Computed values

Q: What does RPBE//rev-vdW-DF2 give for the reaction Ir(EtCp)* → Ir(cyclo[C(CHCH3)CHCHCHCH])* + H* on Al/Ir-terminated IrAl(110) (remark: this method puts whole depositions too far uphill)?
A: The reaction energy E_rxn, non-interacting separate adsorbates is 0.34 eV.

Q: What does harmonic transition-state theory on RPBE//rev-vdW-DF2 give for SiI₂CH₂CHCH₂* dissociation into CH₂CHCH₂* and SiI₂* on the Ni/Si-terminated NiSi(111) surface (remark: no saddle was found on the path)?
A: The decadic logarithm of the forward rate coefficient in s⁻¹ at 200 °C is -1.5, the decadic logarithm of the forward rate coefficient in s⁻¹ at 300 °C is 1.2 and the decadic logarithm of the forward rate coefficient in s⁻¹ at 400 °C is 3.1.

Q: What does r2SCAN ΔSCF on HSE06 geometries give for an O atom (bonded to 4 Al at 1.78 to 2.13 Å; 3.1 Å into the amorphous Al2O3 from the interface) in a stack of amorphous Al2O3 on ZnO(11-20) (remark: atoms' shifts narrowly missed their lab check; one small model of the interface; includes this model's interface dipole)?
A: The core-level shift (CLS) of O 1s from its mean binding energy at interior sites of the ZnO is 0.01 eV.

Task: estimate the r2SCAN+rVV10 result for the reaction Y-O + H2O → Y-OH + H-O of one molecule with one Y-O bond in a-Y₂Si₂O₇ (for a single typical 2.31 Å bond, target Y 7-fold coordinated by O, leaving O attached to 1 Si and 2 Y at 87° and 127° to the bond) (remark: barely checked against measurements; a learned potential made the glass; other bonds change too; probably about 0.2 eV too low, to judge by coupled cluster on molecules; the search is unsure in glasses with a metal; the highest of 2 saddles; the H passes by way of another atom; the attacked bond doesn't fully break).
Answer: saddle-point energy (isolated molecule + pristine glass taken as zero) 0.53 eV

Q: What does DFT (r2SCAN) give for LiTaO3 in R3c (LiNbO3-type structure, in tension along [2-1-13], other stresses relaxed)?
A: The minimum acoustic wave modulus ρv_min² (7.5% strain in tension) is 24.2 GPa.

Q: What does PBEsol + Boltzmann transport give for 9R Li?
A: The ρ_ph along the a axis at 295 K is 10.3 μΩ·cm, the electrical resistivity due to phonon scattering at 295 K, current along c is 9.74 μΩ·cm and the ρ_ph,avg at 295 K (average over directions) is 10.1 μΩ·cm.

Task: estimate the HSE06 (relaxed in HSE06) result for oxygen vacancy in amorphous In–Ga–Zn–O (In:Ga:Zn = 1:2:1) (N = 171 atoms, sample 8) (remark: a learned potential made the glass; not checked against measurements; the RPA puts such levels lower in energy; corrected for the glass's own relaxation).
Answer: (+2/0) charge transition level below the conduction band minimum, between the most stable site of each charge state 0.11 eV

Task: estimate the rev-vdW-DF2 on r2SCAN+rVV10 geometries result for the reaction Si-C + H2 → Si-H + H-C of one molecule with one Si-C bond in amorphous Si₂₈B₂₄N₅₄C₈H₁₀ cell representing SiBCN with 8 at.% H (one bond picked for low TS energy, r = 1.82 Å, attacked Si coordination: 3 N + 1 C, leaving C coordination: 1 B + 2 Si (106°, 133° to the bond)) (remark: not checked against measurements; the glass is a bond-switching model; other bonds change too; this glass's gap and easiest reactions may be those of defects; counted from a lower form of the glass).
Answer: pre-reaction complex (PRC) formation energy from the free gas molecule and the empty glass host -0.19 eV

Q: What does PBE0-D3(BJ)/SMD//B3LYP-D4 give for the aqueous cleavage of the Si-C bond of Si(OH)3-CH2NH2 (a cluster model of a low-k film, as made or after a plasma) by water (associative route in pure H₂O, 3 explicit waters in addition to the reactants) (remark: this method missed its lab check; the change with temperature is unreliable)?
A: The log10 k (Eyring, per bond, k in s⁻¹, 80 °C, pure water) is -3.5 and the log10 k (Eyring, per bond, k in s⁻¹, 160 °C, pure water) is -2.1.

Q: What does r2SCAN+rVV10 give for the reaction Si-N + HF → Si-F + H-N of one molecule with one Si-N bond in amorphous Si₄₀O₄₀N₁₈C₁₀H₁₄ cell representing SiOCN with 11 at.% H (for the bond with the lowest-energy transition state found) (remark: barely checked against measurements; the glass is a bond-switching model; probably about 0.2 eV too low, to judge by coupled cluster on molecules; the molecule may have easier ways to react)?
A: The ΔE‡ relative to the molecule's lowest minimum beside the bond is 0.68 eV.

Task: estimate the PBE0-D4//rev-vdW-DF2 result for Mo₂Cl₁₀(s) (C2/m molecular crystal with 3 formula units in the primitive unit cell) (remark: the same calculation in rev-vdW-DF2 missed its lab check on differences between like compounds; melting and decomposition are ignored; the crystal's vibrations may need more k-points; the crystal's electronic state is unsure).
Answer: log10 vapour pressure (Pa) at 25 °C 1.1, log10 vapour pressure (Pa) at 50 °C 2.1, log10 vapour pressure (Pa) at 100 °C 3.9, log10 vapour pressure (Pa) at 150 °C 5.2 and temperature for a sublimation pressure of 1 Torr 323 K

Q: What does r2SCAN-D4//ωB97X-D3(BJ) give for the gas-phase dissociative ionization e⁻ + Se(vinyl)Cl → SeCl⁺ + C2H3 + 2 e⁻ (remark: not checked against measurements)?
A: The reaction threshold energy from thermochemistry at 0 K is 12.14 eV.

Task: estimate the transition-state theory on HSE06-D3(BJ)//r2SCAN+rVV10 result for the reaction Si (adatom) + Ga (top layer) → Si (top layer) + Ga (adatom) (an adatom's exchange into the top layer) on GaP(110) clean surface (1.25 nm² supercell) (remark: not checked against measurements).
Answer: log10 of the rate constant in s⁻¹ at 400 °C 6.6, log10 of the rate constant in s⁻¹ at 550 °C 7.8 and log10 of the rate constant in s⁻¹ at 700 °C 8.6

Q: What does r2SCAN+rVV10 give for butane adsorbed on hydroxylated α-Al2O3(0001), with 15.3 bridging OH per nm² (undissociated, 0.73 molecules/nm²) (remark: not checked against measurements)?
A: The binding energy to the surface (negative if bound) is -0.42 eV.

Task: estimate the HSE06 on r2SCAN+rVV10 geometries result for monolayer In₂S₃ in the α-In₂Se₃ structure (biaxial strain: -2%, starting geometry for relaxation: polar, metal coordination: 4 (bottom), 6 (top)) (remark: not checked against measurements; another form is lower than the polar one).
Answer: E_v relative to the top-surface vacuum level (maximum at k = 0.17 × ΓM from Γ) -7.634 eV and conduction band minimum at Γ relative to the top vacuum level -5.510 eV

Q: What does a collision-limit estimate on r2SCAN-D4//PBE0-D3(BJ) give for the gas-phase reaction BH3(NH2Me) → BH3 + MeNH2 (remark: not checked against measurements)?
A: The upper bound on log10(k∞/s⁻¹) at 200 °C is 1.4, the upper bound on log10(k∞/s⁻¹) at 300 °C is 4.3 and the upper bound on log10(k∞/s⁻¹) at 400 °C is 6.3.

Q: What does hybrid DFT (HSE06) give for substitutional vanadium on the Ti site in anatase TiO₂ (energetically preferred configuration in each charge state) (remark: not checked against measurements)?
A: The defect relaxation volume for q = 0 is -1.0 Å3.

Q: What does rev-vdW-DF2 give for the band of the symmetric N-H stretch of NH2 bonded to Si (3 modes per cell) at the reacting site before the step N-H* + SiMe3(NMe2) → N-SiMe3* + HNMe2 on NH₂/H-terminated Si(100)-(2×1) (one of each per dimer, all NH₂ on the same side of the dimer row) (1.2 nm² surface cell)?
A: The mean length of the bonds involved in the stretch is 1.024 Å.

Task: estimate the transition-state theory on r2SCAN+rVV10 result for the etch step (*N)2(*NH)Si(NH2) + HF(g) + NH3(g) → (*N)2SiF(NH2)···*NH2 + NH3(g) (HF adding across the Si-N back bond (to *NH), with NH3 as the proton's relay) on β-Si₃N₄(0001) passivated by 6.0 NH₂ and 6.0 NH per nm² (1.50 nm² supercell) (remark: this method missed its lab check on barriers; a lower path may exist).
Answer: log10 of the surface reaction rate constant in s⁻¹ at 25 °C, from the adsorbed state -12.6, log10 of the surface reaction rate constant in s⁻¹ at 250 °C, from the adsorbed state -2.4 and log10 of the surface reaction rate constant in s⁻¹ at 600 °C, from the adsorbed state 3.1

Q: What does DFT (r2SCAN) give for the vacancy-type Frank partial dislocation in GaSb in F4̄3m, #216 ((111) stacking fault bounded by 1/3⟨111⟩ partials running along ⟨110⟩, minimum-energy core found, arrayed dipoles with a core-to-core spacing of 18 Å) (remark: not checked against measurements)?
A: The lower end of the bond-angle range at the Ga core is 89 °, the largest bond angle in the Ga core is 145 °, the minimum relative change in atomic Voronoi volume at the Ga core, relative to bulk is -6.9 % and the maximum Voronoi volumetric strain of an atom at the Ga core, relative to bulk is 18.4 %.

Task: estimate the DFT (PBEsol) result for polar orthorhombic (Pca21) HfO2 with uncompensated vacancies on 3.12% of the O sites ((111) film at -2% biaxial strain, Hf32O62 cell) (remark: not checked against measurements).
Answer: average low-frequency dielectric constant at constant strain 21.4, static dielectric constant normal to the film at fixed strain 22.8, direction-averaged optical permittivity 5.54, static dielectric constant for E ∥ a (long axis), clamped cell 19.3, constant-strain static dielectric constant, b-axis component 23.3 and ε_33^S (static, polar axis c) 21.6

Task: estimate the RPBE on r2SCAN geometries result for dissolved Si in Nb in Im-3m (remark: the same calculation in r2SCAN missed its lab check).
Answer: equilibrium interstitial diffusion activation energy Q, measured from its lowest-energy site 2.79 eV

Task: estimate the ωB97X-D3(BJ) result for gaseous Ir(CO)4 (name: tetracarbonyliridium).
Answer: ZPE 0.893 eV

Task: estimate the r2SCAN-D4//ωB97X-D3(BJ) result for the gas-phase dissociative ionization e⁻ + BMe2(OMe) → BMe2 + OCH3⁺ (rearranged) + 2 e⁻ (remark: not checked against measurements).
Answer: reaction threshold energy from thermochemistry at 0 K 12.91 eV